With r2SCAN+rVV10, we obtain for KLiC2 (potassium lithium carbide) [Pnma] a crystallographic density D_x of 1.79 g/cm³, an energy above the lowest-energy combination of other phases of 78 meV atom⁻¹ and an E_coh of 4.47 eV per atom.